[DFT (r2SCAN)] Co1 N1 Ni3 (Pm-3m): largest atomic moment = 2.07 μB, magnetisation = 0.72 T, size of the spin polarisation at Fermi level = 69 %, lead of parallel spins over the best other order = 104 meV per magnetic atom
[hybrid DFT (HSE06)] Mo1 Na1 O6 Si2 (P-1): largest atomic moment = 1.57 μB, magnetisation = 0.00 T
[r2SCAN+rVV10] Na3Mg2(CN2)2(N3)3 (C2/m): net moment = 0.0 μB/atom
[r2SCAN+U] Cr1 F2 O4 W1 (P1): density = 5.69 g/cm³, states at Fermi level = 0.109 per eV per atom
[DFT (r2SCAN)] F6 Na1 Pd1 Tl1 (P-31c): volume = 14 Å³/atom
[DFT (r2SCAN)] Ga1 Ru4 Ta2 Tm1 (P4/mmm): ratio of the density of states at the Fermi level to its mean on the emptier side = 0.22, mean density of states on the emptier side = 0.46 per eV per atom
[an optimally tuned hybrid (PBE-based, with a spin-orbit correction)] P1 S4 Tl3 (P-1): computed excess of the least direct gap over the band gap, by the optimally tuned hybrid = 0.13 eV
[r2SCAN+rVV10] Al1 Ba1 Ga1 Te4 (P4/nbm): energy of formation = -1.0 eV/atom